crystal; case; theory; remark; result
zinc monoxide; lead at the zinc position (Pb_{Zn}), net spin 1 μB at charge +1 and 0 μB at charge 0; r²SCAN; such energies were too low in their lab check; "photon energy of vertical emission on electron capture at charge +1, if radiative 0.08 eV; vertical valence-band-to-defect transition energy, initial charge +1 1.18 eV"
gallium mononitride; iridium at the gallium position (Ir_{Ga}), charge 0, spin 1, about Cs symmetry, nucleus: Ga with 4 N at 1.91 to 1.95 Å, 3.25 Å from the atom with the most spin, mean of 2 alike; PBEsol on HSE06 geometries; the isotropic part lacks core polarization; "A_iso(⁶⁹Ga) 24.6 MHz; axial hyperfine coupling constant b of ⁶⁹Ga (with A∥ = a + 2b) 1.60 MHz"
indium monophosphide; pair made of selenium at the phosphorus position and interstitial hydrogen (Se_{P}–Hᵢ), in its lowest form at each charge; HSE; -; "V_rel (q = 0) 10.5 Å^3; slope of the defect formation energy versus biaxial strain in the (001) plane (tensile positive) for charge state 0 -42 meV/%; strain derivative of the defect formation energy for uniaxial stress along [110] (tensile strain positive), charge state 0, minimum over defect orientations -22 meV/%; maximum ∂E_form/∂ε over orientations, uniaxial tension along [110] with lateral relaxation, charge state 0 -20 meV/%"
amorphous indium gallium oxide with an atomic In:Ga ratio of 3:1; "O atom (bonded to 2 In and 1 Ga; 2.65 Å from the defect) at an O vacancy holding one H (charge +1; as H on metal; the missing O was bonded to 3 In and 1 Ga; nearest metals Ga at 2.0 Å, In at 2.1 Å, In at 2.2 Å, In at 2.4 Å and In at 3.6 Å)"; HSE06 on r2SCAN geometries; "such values missed their lab check; a learned potential made the glass"; oxygen-17 quadrupolar coupling C_Q 5.46 MHz